Computed values

Calculations on the reactant complex of the gas-phase oxidative addition Mo(EtCp)2 + CH3CH2I → Mo(C2H5)(EtCp)2I (spin triplet) with ωB97X-D3(BJ) yield a carbon–iodine distance for the bond that the reaction cleaves of 2.13 angstrom, a bond order (Mayer) of the C–I bond broken on going from reactants to products of 1.03, a Mo–C separation for the bond created by the reaction of 4.08 angstrom, a bond order (Mayer) of the Mo–C bond formed on going from reactants to products of 0.00, a Mo–I separation for the bond created by the reaction of 4.50 angstrom and a bond order (Mayer) of the Mo–I bond formed on going from reactants to products of 0.02.